Calculated properties

| Formula | System | Theory | Remark | Result |
|---|---|---|---|---|
| non-crystalline In–Ga–Zn oxide with [In]:[Ga]:[Zn] = 3:2:1 | Ga atom (neighbours O at 1.82, 1.83, 1.85 and 1.92 Å; nearest metal Ga at 2.84 Å), defect-free, quenched sample 7 | LAK ΔSCF on r2SCAN geometries | not checked against measurements; a learned potential made the glass | Ga 2p binding energy relative to the average for gallium in the defect-free film 0.14 eV |
| amorphous Ga-Zn oxide (Ga:Zn = 5:1) | Ga atom (neighbours O at 1.90, 1.92, 2.00 and 2.00 Å; H at 1.61 Å; nearest metal Ga at 2.93 Å; 1.61 Å from the defect) at an O vacancy with one H 2.1 Å away (charge -1; as H on metal; the missing O was bonded to 3 Ga; the metals nearest to the vacant site are Ga at 1.5 Å, Ga at 1.6 Å, Ga at 2.1 Å, Ga at 3.2 Å and Zn at 3.3 Å) | r2SCAN ΔSCF | not checked against measurements; a learned potential made the glass; metals trap two of the electrons; without the cell's charged background, about 0.2 eV higher per unit of positive charge | Ga 2p binding energy relative to the average for gallium in the defect-free film -0.21 eV |
| SiO2 on the polar faces of GaN | Ga atom (bonded to 3 N at 1.97 to 2.00 Å and 1 Ga at 2.66 Å; 1.8 Å from the defect's centre; 3.6 Å into the GaN from the interface at the Ga face (0001) of GaN) at an N vacancy (charge -1; 3.9 Å into the GaN from the interface at the Ga face (0001) of GaN) in a stack | HSE06 ΔSCF | atoms' shifts narrowly missed their lab check; one small model of the interface | Ga 2p BE shift vs. the same atom without the defect -0.77 eV |
| non-crystalline In–Ga–Zn oxide with [In]:[Ga]:[Zn] = 1:1:2 | Ga atom (neighbours O at 1.82, 1.85, 1.85 and 1.87 Å; nearest metal Ga at 3.06 Å), defect-free, quenched sample 7 | LAK ΔSCF on r2SCAN geometries | not checked against measurements; a learned potential made the glass | Ga 2p binding energy relative to the average for gallium in the defect-free film -0.01 eV |
| a-In-Ga-O (cation ratio In:Ga = 2:1) | Ga atom (neighbours O at 1.84, 1.89, 1.99, 2.02, 2.11 and 2.24 Å; nearest metal Ga at 2.90 Å; 2.59 Å from the defect) at interstitial H (charge +1; as a hydroxyl; nearest metals Ga at 2.6 Å, In at 2.7 Å, In at 2.8 Å, In at 2.8 Å and Ga at 3.1 Å) | HSE06 ΔSCF on r2SCAN geometries | not checked against measurements; a learned potential made the glass; without the cell's charged background, about 0.2 eV higher per unit of positive charge | Ga 2p binding energy relative to the average for gallium in the defect-free film 0.19 eV |
| non-crystalline In–Ga–Zn oxide with [In]:[Ga]:[Zn] = 2:3:1 | Ga atom (neighbours O at 1.88, 1.92 and 1.95 Å; H at 1.51 Å; nearest metal Ga at 3.05 Å; 1.51 Å from the defect) at an O vacancy holding one H (charge -1; as H on metal; the missing O was bonded to 2 In and 2 Ga; nearest metals In at 1.6 Å, In at 2.1 Å, Ga at 2.2 Å, Ga at 2.3 Å and Zn at 3.4 Å) | r2SCAN ΔSCF | not checked against measurements; a learned potential made the glass; metals trap two of the electrons, and in HSE06 such forms are almost never as stable as charge +1; without the cell's charged background, about 0.2 eV higher per unit of positive charge | Ga 2p binding energy relative to the average for gallium in the defect-free film 0.14 eV |
| non-crystalline In–Ga–Zn oxide with [In]:[Ga]:[Zn] = 1:1:4 | nearest metal to an H on metal at an O vacancy holding two H (charge 0) | LAK ΔSCF on r2SCAN geometries | not checked against measurements; a learned potential made the glass; some sites include a lasting rearrangement of the glass | mean Ga 2p core-level binding-energy shift over 4 Ga sites (relative to the Ga mean in the defect-free film) 0.18 eV; minimum Ga 2p core-level binding-energy shift over 4 Ga sites (relative to the Ga mean in the defect-free film) -0.15 eV; Ga 2p binding energy minus its mean over Ga atoms in the defect-free film, highest of 4 sites where the atom in question is Ga 0.43 eV; intersite spread in the chemical shift of the Ga 2p photoelectron binding energy (1σ, restricted to the 4 sites where that atom is Ga) 0.26 eV; mean Zn 2p core-level binding-energy shift over 7 Zn sites (relative to the Zn mean in the defect-free film) 0.22 eV; minimum Zn 2p core-level binding-energy shift over 7 Zn sites (relative to the Zn mean in the defect-free film) -0.22 eV |
| non-crystalline In–Ga–Zn oxide with [In]:[Ga]:[Zn] = 1:4:1 | Ga atom (with a share of the trapped electrons; neighbours O at 1.85, 1.91 and 2.02 Å; nearest metal In at 2.67 Å; 1.52 Å from the defect) at an O vacancy (charge 0; the missing O was bonded to 1 In, 1 Ga and 1 Zn; nearest metals Ga at 1.5 Å, In at 1.6 Å, Zn at 2.2 Å, Ga at 3.3 Å and Ga at 3.6 Å) | HSE06 ΔSCF on r2SCAN geometries | not checked against measurements; a learned potential made the glass | Ga 2p binding energy relative to the average for gallium in the defect-free film 0.09 eV |
| a-Ga-Zn-O (cation ratio Ga:Zn = 2:1) | Ga atom (neighbours O at 1.80, 1.86, 1.86 and 1.98 Å; nearest metal Ga at 2.99 Å; 2.76 Å from the defect) at an O vacancy (charge +2; the missing O was bonded to 2 Ga and 1 Zn; nearest metals Zn at 1.9 Å, Ga at 2.5 Å, Ga at 2.8 Å, Ga at 2.8 Å and Ga at 3.2 Å) | r2SCAN ΔSCF | not checked against measurements; a learned potential made the glass; without the cell's charged background, about 0.2 eV higher per unit of positive charge | Ga 2p binding energy relative to the average for gallium in the defect-free film 0.37 eV |
| non-crystalline In–Ga–Zn oxide with [In]:[Ga]:[Zn] = 1:3:6 | metal atom (of those within 4 Å) whose 1s level changes most at an O vacancy (charge +2) | HSE06 ΔSCF on r2SCAN geometries | not checked against measurements; a learned potential made the glass; without the cell's charged background, about 0.2 eV higher per unit of positive charge; most sites include a lasting rearrangement of the glass | mean Ga 2p core-level binding-energy shift over 7 Ga sites (relative to the Ga mean in the defect-free film) 0.48 eV; minimum Ga 2p core-level binding-energy shift over 7 Ga sites (relative to the Ga mean in the defect-free film) -0.18 eV; Ga 2p binding energy minus its mean over Ga atoms in the defect-free film, highest of 7 sites where the atom in question is Ga 0.93 eV; mean In 3d core-level binding-energy shift over 6 In sites (relative to the In mean in the defect-free film) 0.53 eV; minimum In 3d core-level binding-energy shift over 6 In sites (relative to the In mean in the defect-free film) 0.14 eV; In 3d binding energy minus its mean over In atoms in the defect-free film, highest of 6 sites where the atom in question is In 0.79 eV |
| non-crystalline In–Ga–Zn oxide with [In]:[Ga]:[Zn] = 5:1:3 | Ga atom (with a share of the trapped electrons; neighbours O at 1.87, 1.88 and 1.93 Å; nearest metal Zn at 2.46 Å; 1.42 Å from the defect) at an O vacancy (charge 0; the missing O was bonded to 1 In, 1 Ga and 1 Zn; nearest metals Ga at 1.4 Å, Zn at 1.6 Å, In at 2.1 Å, Zn at 3.3 Å and Zn at 3.4 Å) | r2SCAN ΔSCF | not checked against measurements; a learned potential made the glass | Ga 2p binding energy relative to the average for gallium in the defect-free film -0.60 eV |
| Al2O3/GaN(0001) | Ga atom (bonded to 1 O at 1.91 Å and 3 N at 1.93 to 1.94 Å; bonded to the added O; 1.7 Å into the GaN from the interface at the N face (000-1) of GaN) at an N dangling bond (backed by three Ga) with O in place of the N (charge 0; 1.2 Å into the GaN from the interface at the N face (000-1) of GaN) in a stack | PBEsol ΔSCF on HSE06 geometries | atoms' shifts narrowly missed their lab check; one small model of the interface; the glass has partly ordered | ΔBE(Ga 2p) vs. the interior average of defect-free GaN 0.38 eV; initial-state Ga 2p CLS vs. the mean line of the defect-free GaN interior 0.19 eV; final-state contribution to the Ga 2p binding-energy shift relative to the mean line inside defect-free GaN 0.19 eV |
| zinc blende GaP | Se replacing P, charge +1, atom: Ga with 3 P at 2.34 Å and 1 Se at 2.52 Å, 2.5 Å from the defect | HSE06 ΔSCF on r2SCAN geometries | such values missed their lab check, which had only other elements; one k-point can split like atoms by about 0.3 eV | Ga 2p XPS chemical shift relative to the defect-free host 0.64 eV |
| SiO2 on the polar faces of Al0.25Ga0.75N | Ga atom (bonded to 3 N at 1.90 to 1.96 Å and 1 F at 1.99 Å; bonded to the added F; 0.9 Å into the Al0.25Ga0.75N from the interface at the metal face (0001) of Al0.25Ga0.75N) at a Ga dangling bond (backed by three N) with added F (charge 0; 0.2 Å into the Al0.25Ga0.75N from the interface at the metal face (0001) of Al0.25Ga0.75N) in a stack | r2SCAN ΔSCF on HSE06 geometries | atoms' shifts narrowly missed their lab check; one small model of the interface | Ga 2p BE shift vs. the same atom without the defect 1.04 eV |
| amorphous In-Ga oxide (In:Ga = 1:5) | Ga atom (with a share of the trapped electrons; neighbours O at 1.84, 1.86 and 1.92 Å; nearest metal Ga at 2.42 Å; 2.21 Å from the defect) at an O vacancy (charge 0; the missing O was bonded to 3 Ga; nearest metals Ga at 1.7 Å, Ga at 2.2 Å, Ga at 2.2 Å, Ga at 3.4 Å and Ga at 3.5 Å) | r2SCAN ΔSCF | not checked against measurements; a learned potential made the glass; includes a lasting rearrangement of the glass | Ga 2p binding energy relative to the average for gallium in the defect-free film -0.79 eV |
| Ga2O3 with an amorphous structure | Ga atom (with a share of the trapped electrons; neighbours O at 1.89, 1.91 and 2.00 Å; nearest metal Ga at 2.46 Å; 2.48 Å from the defect) at interstitial H (charge -1; as a hydroxyl; nearest metals Ga at 2.5 Å, Ga at 2.6 Å, Ga at 3.1 Å, Ga at 3.1 Å and Ga at 3.2 Å) | r2SCAN ΔSCF | not checked against measurements; a learned potential made the glass; metals trap two of the electrons; includes a lasting rearrangement of the glass; without the cell's charged background, about 0.2 eV higher per unit of positive charge | Ga 2p binding energy relative to the average for gallium in the defect-free film -0.80 eV |